Task: estimate the RPBE result for AlB2-type VB<sub>2</sub> (remark: not checked against measurements).
Answer: ballistic conductance per unit area across the (0001) plane 1.15 ×10¹⁵ S/m², ballistic conductance per unit area across the (10-10) plane 0.982 ×10¹⁵ S/m², ballistic conductance per unit area across the (11-20) plane 0.987 ×10¹⁵ S/m², ballistic conductance per unit area across the (10-11) plane 1.03 ×10¹⁵ S/m² and mean ballistic G/A, averaged over all planes 1.03 ×10¹⁵ S/m²

Task: estimate the RPBE result for the Σ5 (310)[001] symmetric tilt grain boundary in β-Sn (remark: not checked against measurements; a lower structure may exist; the work of separation may be too high; may not be converged; may depend on the cell's size; the boundary is a wide layer).
Answer: work of separation of the interface 0.46 J m⁻²

Task: estimate the B2GP-PLYP-D3(BJ)//ωB97X-D3(BJ) result for the reaction SeH(CF<sub>3</sub>)(g) + e⁻ → Se(CF<sub>3</sub>)⁺(g) + H(g) + 2e⁻ (remark: not checked against measurements).
Answer: 0 K thermochemical threshold energy 13.13 eV

Task: estimate the r2SCAN+rVV10 result for Zn(acac)2 adsorbed on bare Cu(111) (coverage 0.67 per nm², intact).
Answer: net atoms-in-molecules (Bader) charge on the adsorbate -0.21 e and work function shift upon adsorption -0.88 eV

Task: estimate the LC-ωPBE-D3(BJ)/SMD//B3LYP-D4 result for the aqueous cleavage of the Si-O bond of Si(OH)2-O in the ring Si(OH)2O(Si(OH)2O)3 (a cluster model of SiO2) by HF2⁻ (microsolvated by 3 extra waters, 1 mol/L etchant, associative route, not the most favorable path found) (remark: this method missed its lab check).
Answer: Gibbs free energy of activation ΔG‡ at 25 °C for the greatest climb from the reactants or any previously reached minimum 57.3 kJ mol⁻¹

Task: estimate the rev-vdW-DF2 result for the Hf(NH)Br<sub>2</sub> adsorbate on the Hf/N-terminated HfN(100) facet.
Answer: minimum bond length from adsorbed-species hafnium to surface nitrogen 2.12 Å, shortest adsorbate-surface Hf-Hf bond length 3.09 Å, minimum bond length from adsorbed-species bromine to surface hafnium 2.88 Å, minimum bond length from adsorbed-species nitrogen to surface hafnium 2.09 Å, intramolecular Hf–Br bond length of the adsorbed species 2.62 Å and intramolecular Hf–N bond length of the adsorbed species 1.98 Å

Q: What does HSE06 on r2SCAN+rVV10 geometries give for layered hexagonal (held flat) Ga0.75Sc0.25N with Al on 50% of the cation sites (stress-free, one quasi-random Al24Sc12Ga12N48 cell) (remark: this method missed its lab check)?
A: The calculated band-gap energy (counting any defect levels) is 3.29 eV.

Task: estimate the LDA + Landauer transport result for Mn at the Σ9 (114)[1-10] symmetric tilt grain boundary in bcc Mo (substituting for Mo, 4.75 solute atoms per nm²) (remark: the same calculation in r2SCAN missed its lab check on pure metals' clean boundaries; what a magnetic solute adds depends strongly on the functional; the functionals differ on the solute's moment; may not be converged; its magnetic state is unsure).
Answer: solute-induced increase in specific grain boundary resistance 0.011 fΩ m², specific resistance 0.836 fΩ m², mean electron reflection probability 51.7 % and ballistic Landauer conductance per unit area 0.6189 ×10¹⁵ S/m²

Task: estimate the DFT-HSE06 result for interstitial P in zinc-blende GaAs (F-43m) (in the lowest form on its migration path) (remark: a rival form or path lies close; the same calculation in r2SCAN missed its lab check).
Answer: minimum principal component of the elastic dipole tensor, charge state +1, Fermi level at the valence band maximum (positive for expansion) 6.2 eV, intermediate principal value of the elastic dipole tensor (positive = expansive) for charge state +1, Fermi level at the VBM 9.2 eV and maximum eigenvalue of the elastic dipole tensor P<sub>ij</sub> for q = +1 and E<sub>F</sub> = E<sub>VBM</sub> (positive = expansive) 19.3 eV

Task: estimate the rev-vdW-DF2 result for the reaction Ti(C2H4)(CH3)Cl2* → Ti(CH3)Cl2* + C2H4* on Al-terminated Al3Ti(110).
Answer: d<sub>TS</sub>(Ti-C), breaking bond 3.90 Å, ν<sub>imag</sub> of the transition state (magnitude, slab frozen) 46 cm^-1, q<sub>Bader</sub>(ads) at the TS -2.30 e and ZPE correction to E<sub>a</sub>,fwd -0.03 eV

Task: estimate the r2SCAN ΔSCF result for a Ga atom (neighbours O at 1.83, 1.84 and 1.92 Å; H at 1.62 Å; nearest metal In at 3.08 Å; 1.62 Å from the defect) at an O vacancy holding two H (charge +2; as one H on metal and a hydroxyl; the missing O was bonded to 2 In and 1 Ga; nearest metals Ga at 1.8 Å, In at 2.1 Å, In at 3.0 Å, Ga at 3.7 Å and Ga at 3.7 Å) in amorphous-phase InGaZnO<sub>4</sub> (remark: not checked against measurements; a learned potential made the glass; without the cell's charged background, about 0.2 eV higher per unit of positive charge).
Answer: gallium 2p core-level binding energy minus its mean value in the film without defects 0.35 eV

Task: estimate the transition-state theory on rev-vdW-DF2//r2SCAN+rVV10 result for the reaction pyridine → C5H4N* + H* (by C-H scission) on bare W(110) slab (1.13 nm² periodic slab, gas held at 10 Pa) (remark: this method missed its lab check on sticking probabilities; assumes that the H is carried off).
Answer: log10 of the net rate per site in s⁻¹ at 150 °C, for this reaction in the absence of competing ones 4.5, log10 of the net rate per site in s⁻¹ at 250 °C, for this reaction in the absence of competing ones 4.4, log10 of the net rate per site in s⁻¹ at 350 °C, for this reaction in the absence of competing ones 4.4 and log10 of the net rate per site in s⁻¹ at 450 °C, for this reaction in the absence of competing ones 4.3

Q: What does r2SCAN + T-matrix and Boltzmann transport give for the Fe interstitial in corundum-type Ga<sub>2</sub>O<sub>3</sub> (charge state +2, 4 unpaired electrons, free-carrier scattering neglected, defect concentration 1 × 10²⁰ cm⁻³) (remark: this method missed its lab check on dopants that give free carriers; the defect's scattering is probably a little low; leaves out scattering by the defect's spin or reorientation)?
A: The ⟨τ<sub>ph</sub>-def⁻¹⟩ at 1.5 THz (IFC perturbation only) is 6.6 ns⁻¹, the ⟨τ<sub>ph</sub>-def⁻¹⟩ at 2 THz (IFC perturbation only) is 25 ns⁻¹, the ⟨τ<sub>ph</sub>-def⁻¹⟩ at 3 THz (IFC perturbation only) is 170 ns⁻¹, the ⟨τ<sub>ph</sub>-def⁻¹⟩ at 4 THz (IFC perturbation only) is 160 ns⁻¹, the ⟨τ<sub>ph</sub>-def⁻¹⟩ at 6 THz (IFC perturbation only) is 130 ns⁻¹ and the ⟨τ<sub>ph</sub>-def⁻¹⟩ at 8 THz (IFC perturbation only) is 230 ns⁻¹.

Q: What does PBEsol on r2SCAN geometries give for amorphous Ga<sub>2</sub>O<sub>3</sub> with one added Mo atom (+3 charge state, Fermi level at the middle of the gap, averaged over supercells using the most stable site in each) (remark: not checked against measurements; a learned potential made the glass; an electronic state is unsure)?
A: The formation energy with μ_Mo = E(bulk Mo) is -1.66 eV and the solution energy relative to an isolated Mo atom is -8.78 eV.

Task: estimate the CCSD(T)//ωB97X-D3(BJ) result for gaseous GeCl2Br2 (name: dibromodichlorogermane) (remark: not checked against measurements).
Answer: IP_ad 10.59 eV, vertical electron affinity EA_v 0.92 eV, adiabatic electron affinity (AEA) 2.05 eV and VDE (anion) 3.40 eV

Task: estimate the harmonic transition-state theory on RPBE//rev-vdW-DF2 result for the reaction SiClOH* → OH* + SiCl* on Ru/Si-terminated CsCl-type RuSi(110).
Answer: decadic logarithm of the forward rate coefficient in s⁻¹ at 200 °C -0.8, decadic logarithm of the forward rate coefficient in s⁻¹ at 300 °C 1.5, decadic logarithm of the forward rate coefficient in s⁻¹ at 400 °C 3.1 and log10(k<sub>rev</sub>/s⁻¹) at 300 °C, per site at unit coverages 7.5